At the r2SCAN+rVV10 level, the band of the bend of OH bonded to Al and Si (one mode per cell) at the reacting site before the step Al-O-H* + Hf(NMe2)4 → Al-O-Hf(NMe2)3* + HNMe2 (earlier: AlMe3 monomer binds at O-H and loses Me as CH4, then H2O replaces the grafted group's Me with OH, releasing CH4 (twice)) on α-cristobalite SiO2(101) with 4.9 single silanols per nm² (1.6 nm² cell) (remark: such values missed their lab check in r2SCAN+rVV10) shows an ω_harm of 1145 cm^-1. At the PBEsol level, the band of the Si-H stretch of SiH bonded to three Si (one mode per cell) at the reacting site after the step Ge2H6(g) → Ge2H5* + H* (at the two atoms of one dimer (bare Si and bare Si)) on Si(001)-(2×1) surface terminated with hydrogen except at the reaction site (2.4 nm² cell) (remark: the product may have lower forms) shows an ω_harm of 2092 cm^-1. At the r2SCAN level, N on O's site next to Sc on Hf's site in HfO2 (Pca21) (charge +3, at a 3-fold site of O, C1 symmetry, local vibrational mode: the 2nd highest of 2, an asymmetric O-N-O stretch) (remark: its lab check passed, but had no case like this) shows a harmonic vibrational wavenumber of 914 cm^-1 and a harmonic wavenumber after ¹⁴N → ¹⁵N isotopic substitution at the defect N atom of 897 cm^-1. According to r2SCAN+rVV10, the band of the antisymmetric Mo-O stretch of O bonded to Mo (one mode per cell) at the reacting site before the step O-H* + O-MoO2Cl* → (O)2MoO2* + HCl (earlier: MoO2Cl2 binds at O-H and loses Cl as HCl) on a-InGaZnO4 surface at a coverage of 6.9 OH/nm² (1.2 nm² cell) (remark: such values missed their lab check in r2SCAN+rVV10; one small patch, and a learned potential made the glass) has an ω_harm of 936 cm^-1 and a harmonic vibrational frequency upon H-to-D isotopic substitution of 933 cm^-1.